DFT results

With r²SCAN and r²SCAN+rVV10, we obtain for C12H6N4O2Zn (Pc) (remark: signs depend on the cell's orientation) an electro-optic tensor element r13 of -0.22 pm/V, an electro-optic tensor element r51 of -0.16 pm/V, an electro-optic tensor element r53 of 0.08 pm/V and an electro-optic tensor element r33 of -0.01 pm/V.
With r²SCAN+U, we obtain for CoFeCrO4 (Imma) (at 300 K) a phonon thermal conductivity (κ_ph) of 28 W/m·K, a k_L (no isotope scattering) of 28 W/m·K, a lattice contribution to the thermal conductivity with 100 nm grains of 12 W/m·K, a thermal diffusivity of the lattice of 9.4 mm²/s, a constant-volume volumetric heat capacity ρc_v of 3.00 MJ/(m³ K) and a heat-capacity-weighted phonon–phonon linewidth in per cent of frequency of 0.82.
With HSE06+SOC, we obtain for electrons in the conduction band of wurtzite BeSe a thermopower at 600 K for a doping level of 1e+18 cm⁻³ of -696 μV K⁻¹, a thermopower at 600 K for a doping level of 1e+19 cm⁻³ of -498 μV K⁻¹, a thermopower at 600 K for a doping level of 1e+20 cm⁻³ of -308 μV K⁻¹ and a thermopower at 600 K for a doping level of 1e+21 cm⁻³ of -141 μV K⁻¹.
With r²SCAN, we obtain for Bi2YO4Br (#123) a dimensionless Fröhlich coupling strength for electrons of 1.40, a polaronic binding energy of a conduction electron of 63 meV, an electron-polaron mass m_pol of 0.34 m0, a hole polaron coupling constant (Froehlich alpha) of 2.76, a stabilisation energy of the hole polaron of 128 meV and an average LO phonon energy of 44 meV.
With r²SCAN+SOC, we obtain for electrons in the conduction band of HfZn2O4 (#12) a thermopower at 600 K for a doping level of 1e+18 cm⁻³ of -456 μV K⁻¹, a thermopower at 600 K for a doping level of 1e+19 cm⁻³ of -262 μV K⁻¹ and a thermopower at 600 K for a doping level of 1e+20 cm⁻³ of -99 μV K⁻¹.
Calculations on electrons in the conduction band of AlAgSe2 (#115) with HSE06+SOC yield a thermopower at 600 K for a doping level of 1e+18 cm⁻³ of -358 μV K⁻¹, a thermopower at 600 K for a doping level of 1e+19 cm⁻³ of -174 μV K⁻¹ and a thermopower at 600 K for a doping level of 1e+20 cm⁻³ of -54 μV K⁻¹.
With r²SCAN+SOC, we obtain for Mg2Ag2TeO6 (#12) an intrinsic Seebeck coefficient at 900 K with DOS scattering of -901 μV K⁻¹.
With r²SCAN+U and HSE06, we obtain for FeMg7Si4O16 (#2) an ε_s of 7.0.
Calculations on holes in YMgIn (P-62m) with r²SCAN+SOC (remark: The undoped crystal's own electrons and holes change the coefficient by 10 μV/K or more up to 10²⁰ per cm³ at 300 K, up to 10²¹ at 600 K and up to 10²¹ at 900 K, and the second set's often at heavier doping and lower temperature too. Those values, of which some even have their sign reversed, hang on the overlap, and on giving electrons and holes the same relaxation time. r2SCAN can close a real gap. HSE06 gives these bands no gap) yield a thermopower at 600 K for a doping level of 1e+18 cm⁻³ of -24 μV K⁻¹, a thermopower at 600 K for a doping level of 1e+19 cm⁻³ of -24 μV K⁻¹, a thermopower at 600 K for a doping level of 1e+20 cm⁻³ of -22 μV K⁻¹ and a thermopower at 600 K for a doping level of 1e+21 cm⁻³ of 40 μV K⁻¹.
With r²SCAN+SOC, we obtain for Mo2WSe6 (#156) (remark: The undoped crystal's own electrons and holes change the coefficient by 10 μV/K or more up to 10¹⁸ per cm³ at 900 K, and the second set's often at heavier doping and lower temperature too. Those values hang on the gap, and on giving electrons and holes the same relaxation time. r2SCAN usually makes a gap too narrow. HSE06 gives these bands a gap of 1.31 eV) a conductivity-to-relaxation-time ratio (undoped, a direction, 600 K) of 0.00059 ×10¹⁸ per Ω m s and a conductivity-to-relaxation-time ratio (undoped, a direction, 900 K) of 0.029 ×10¹⁸ per Ω m s.
With r²SCAN and PBEsol+U, we obtain for FeCuSr2O3S (#129) a frequency of the strongest IR mode of 301 1/cm, an intensity of the strongest IR band of 2036 km/mol, a sum of infrared (IR) band intensities of 5566 km/mol and a maximum polar-mode LO frequency ω_LO of 663 1/cm.
With r²SCAN+rVV10, we obtain for LaAsTe (Pnma) (remark: may be too low, without LO-TO splitting) a phonon cutoff frequency of 218 1/cm.
With r²SCAN+U, we obtain for Bi2NiZrO6 (P21/c) (at 300 K) a lattice contribution to the thermal conductivity parallel to a of 1.6 W/m·K, a κ_L along b of 1.6 W/m·K and a lattice thermal conductivity along [001] of 1.6 W/m·K.
Calculations on β-KBH4 with HSE06 yield an electronic part of the relative permittivity (ε_el) of 2.25, a refr. index of 1.50, a birefringence of 0.006, an optical reflectivity at photon energies below E_g of 0.040 and an optical polarizability of 5.04 Å³ per formula unit. In experiments on KBH4 (cubic, Fm-3m), the refractive index is 1.494 (at 589 nm, 298 K).
Calculations on WNbCa2O6 (#14) with r²SCAN+U yield a vibrational contribution to the free energy at 50 K of 61 meV atom⁻¹, a vibrational contribution to the free energy at 100 K of 60 meV atom⁻¹, a vibrational contribution to the free energy at 200 K of 51 meV atom⁻¹, a vibrational contribution to the free energy at 298 K of 34 meV atom⁻¹, a vibrational contribution to the free energy at 600 K of -56 meV atom⁻¹ and a vibrational contribution to the free energy at 1000 K of -230 meV atom⁻¹.
With r²SCAN+rVV10, we obtain for rock-salt YSb (Fm-3m) a mean CLTE (1000 K) of 9.9 ppm/K and a mean CLTE (1300 K) of 9.9 ppm/K.